First-principles data

Calculations on the (101) surface plane of orthorhombic Ba₂PdS₃ (space group No. 71) (Ba-terminated, with S beneath) with r2SCAN+rVV10 yield a work function of 3.2 eV. Calculations on the (0001) surface of SmCuSi (space group P63/mmc) (ending in CuSi over Sm) with r²SCAN yield a work function of 5.0 eV.